{"compound": "anduoite (RuAs2)", "method": "DFT-PBE", "remark": "without LO-TO splitting", "highest phonon wavenumber at q = 0 (without LO–TO splitting) [cm⁻¹]": 293}